{"compound": "ordered Hf0.5Zr0.5O2", "space_group": "P2_1", "system": "substitutional Li on the Hf site, ordered alloy, under the most favorable growth conditions for the defect, Δμ_Li = -2.77 eV and Δμ_Hf = -9.21 eV relative to the elemental phases", "method": "r2SCAN with HSE06 band edges", "remark": "not checked against measurements", "formation energy E_f of the defect with charge +1 for a Fermi level at the top of the valence band [eV]": 3.71, "formation energy E_f of the defect with charge 0 for a Fermi level at the top of the valence band [eV]": 4.58, "formation energy E_f of the defect with charge -1 for a Fermi level at the top of the valence band [eV]": 5.65, "formation energy E_f of the defect with charge -2 for a Fermi level at the top of the valence band [eV]": 7.47, "formation energy E_f of the defect with charge -3 for a Fermi level at the top of the valence band [eV]": 8.85, "ΔHf (EF = E_VBM + Eg/2) [eV]": 0.29}
{"compound": "cubic ordered Ga0.75Al0.25P", "space_group": "P-43m", "system": "substitutional Te on the P site, ordered alloy, under the most favorable growth conditions for the defect, Δμ_Te = -0.24 eV and Δμ_P = -0.4 eV relative to the elemental phases", "method": "r2SCAN with HSE06 band edges", "remark": "not checked against measurements", "formation energy E_f of the defect with charge +1 for a Fermi level at the top of the valence band [eV]": -0.42, "formation energy E_f of the defect with charge -1 for a Fermi level at the top of the valence band [eV]": 4.20, "ΔHf (EF = E_VBM + Eg/2) [eV]": 0.72}
{"compound": "rhombohedral LaAlO3", "space_group": "R-3c", "system": "substitutional W on the Al site, optimal growth conditions for doping, W at 0 eV and Al at -3.34 eV on a chemical-potential scale where the pure elements are 0", "method": "r2SCAN with HSE06 band edges", "remark": "the defect may not keep this charge in a larger cell; not checked against measurements", "formation energy E_f of the defect with charge -2 for a Fermi level at the top of the valence band [eV]": 13.14, "formation energy E_f of the defect with charge -3 for a Fermi level at the top of the valence band [eV]": 18.79}
{"compound": "rhombohedral YOF", "space_group": "R-3m", "system": "Au interstitial, under the most favourable growth conditions for the dopant, Δμ_Au = 0 eV relative to the elemental phase", "method": "r2SCAN with HSE06 band edges", "remark": "a lower state may be missing; the guest may have taken a host atom's site; not checked against measurements", "formation energy E_f of the defect with charge -1 for a Fermi level at the top of the valence band [eV]": 10.53}
{"compound": "InAlP2", "space_group": "P-4m2", "system": "Ti on In's site, in the growth that favours it most, with chemical potentials relative to the elements of -1.89 eV for Ti and 0 eV for In", "method": "r2SCAN with HSE06 band edges", "remark": "not checked against measurements", "formation energy E_f of the defect with charge +1 for a Fermi level at the top of the valence band [eV]": 0.83, "formation energy E_f of the defect with charge 0 for a Fermi level at the top of the valence band [eV]": 1.79, "formation energy E_f of the defect with charge -1 for a Fermi level at the top of the valence band [eV]": 3.64, "ΔHf (EF = E_VBM + Eg/2) [eV]": 1.79}
{"compound": "luzonite-type Ga0.75Al0.25As", "system": "substitutional Au on the Ga site, ordered alloy, under the most favorable growth conditions for the defect, Δμ_Au = 0 eV and Δμ_Ga = -0.83 eV relative to the elemental phases", "method": "r2SCAN with HSE06 band edges", "remark": "not converged with the cell's size; a lower state may be missing; not checked against measurements", "formation energy E_f of the defect with charge 0 for a Fermi level at the top of the valence band [eV]": 1.81}
{"compound": "B20 RuSi", "system": "Mn interstitial, under the most favourable growth conditions for the dopant, Δμ_Mn = -0.42 eV relative to the elemental phase", "method": "r2SCAN with HSE06 band edges", "remark": "an unsure finite-size correction; a lower state may be missing; not checked against measurements", "formation energy E_f of the defect with charge +3 for a Fermi level at the top of the valence band [eV]": 3.97, "formation energy E_f of the defect with charge +2 for a Fermi level at the top of the valence band [eV]": 4.13, "formation energy E_f of the defect with charge +1 for a Fermi level at the top of the valence band [eV]": 4.51, "formation energy E_f of the defect with charge 0 for a Fermi level at the top of the valence band [eV]": 4.92, "formation energy E_f of the defect with charge -1 for a Fermi level at the top of the valence band [eV]": 5.47, "ΔHf (EF = E_VBM + Eg/2) [eV]": 4.87}
{"compound": "YAG (Y3Al5O12)", "space_group": "Ia-3d", "system": "Ca on Y's site, in the growth that favours it most, with chemical potentials relative to the elements of -5.38 eV for Ca and -8.23 eV for Y", "method": "r2SCAN with HSE06 band edges + a polaron self-interaction correction", "remark": "not checked against measurements", "formation energy E_f of the defect with charge 0 for a Fermi level at the top of the valence band [eV]": 1.38}
{"compound": "B1 PbSe", "system": "substitutional Bi on the Pb site, optimal growth conditions for doping, Bi at 0 eV and Pb at -0.6 eV on a chemical-potential scale where the pure elements are 0", "method": "r2SCAN+rVV10 with HSE06 band edges + a hydrogenic model with r2SCAN's band mass", "remark": "not checked against measurements", "formation energy E_f of the defect with charge 0 for a Fermi level at the top of the valence band [eV]": 0.35}
{"compound": "orthorhombic GeSe", "system": "Zn interstitial, μi = μi(pure element) for every species", "method": "hybrid DFT (HSE06)", "remark": "a lower state may be missing; not checked against measurements", "formation energy E_f of the defect with charge +2 for a Fermi level at the top of the valence band [eV]": -0.52}
{"compound": "triclinic ordered GeSe0.25S0.75", "space_group": "P-1", "system": "substitutional Si on the S site, ordered alloy, 3-fold Ge-coordinated 2i site, mean neighbor distance 2.44 Å, growth limit where the defect forms most readily, μ − μ(element) = -1.06 eV for Si and -0.6 eV for S", "method": "r2SCAN+rVV10 with HSE06 band edges", "remark": "not checked against measurements", "formation energy E_f of the defect with charge +4 for a Fermi level at the top of the valence band [eV]": 2.53, "formation energy E_f of the defect with charge +3 for a Fermi level at the top of the valence band [eV]": 2.69, "formation energy E_f of the defect with charge +2 for a Fermi level at the top of the valence band [eV]": 2.66, "formation energy E_f of the defect with charge +1 for a Fermi level at the top of the valence band [eV]": 3.04, "formation energy E_f of the defect with charge 0 for a Fermi level at the top of the valence band [eV]": 3.21, "formation energy E_f of the defect with charge -1 for a Fermi level at the top of the valence band [eV]": 3.81}
{"compound": "MgAl2O4 spinel", "space_group": "Fd-3m", "system": "Mn on Mg's site, in the growth that favours it most, with chemical potentials relative to the elements of 0 eV for Mn and -2.09 eV for Mg", "method": "r2SCAN with HSE06 band edges", "remark": "not checked against measurements", "formation energy E_f of the defect with charge +2 for a Fermi level at the top of the valence band [eV]": -3.79, "formation energy E_f of the defect with charge +1 for a Fermi level at the top of the valence band [eV]": -2.38, "formation energy E_f of the defect with charge 0 for a Fermi level at the top of the valence band [eV]": 0.05, "formation energy E_f of the defect with charge -1 for a Fermi level at the top of the valence band [eV]": 7.73, "ΔHf (EF = E_VBM + Eg/2) [eV]": 0.05}
{"compound": "cubic ordered Mg0.25Zn0.75Se", "space_group": "P-43m", "system": "substitutional Ag on the Mg site, ordered alloy, under the most favorable growth conditions for the defect, Δμ_Ag = -0.18 eV and Δμ_Mg = -2.9 eV relative to the elemental phases", "method": "r2SCAN with HSE06 band edges", "remark": "not checked against measurements", "formation energy E_f of the defect with charge -1 for a Fermi level at the top of the valence band [eV]": 1.62, "ΔHf (EF = E_VBM + Eg/2) [eV]": 0.30}
{"compound": "ferroelectric LiTaO3", "system": "Pt interstitial, μi = μi(pure element) for every species", "method": "hybrid DFT (HSE06)", "remark": "a lower state may be missing; an unsure finite-size correction; the guest may have taken a host atom's site; a hybrid suits this metal reservoir poorly; not checked against measurements", "formation energy E_f of the defect with charge +6 for a Fermi level at the top of the valence band [eV]": -9.15}
{"compound": "C-type Sc2O3", "system": "substitutional Be on the Sc site, at the 24d position, 6 × O at ⟨d⟩ = 2.12 Å, dopant-favourable limit of the growth conditions (Δμ_Be = -4.85 eV, Δμ_Sc = -8.01 eV, zero = pure element)", "method": "r2SCAN with HSE06 band edges + a polaron self-interaction correction", "remark": "not checked against measurements", "formation energy E_f of the defect with charge 0 for a Fermi level at the top of the valence band [eV]": 3.13}
{"compound": "triclinic ordered GeSe0.75S0.25", "space_group": "P-1", "system": "Mo interstitial, ordered alloy, at the chemical-potential limit that minimizes the defect formation energy, μ_Mo = -1.78 eV referenced to the element", "method": "r2SCAN+rVV10 with HSE06 band edges", "remark": "a lower state may be missing; an unsure finite-size correction; not checked against measurements", "formation energy E_f of the defect with charge +4 for a Fermi level at the top of the valence band [eV]": 2.47}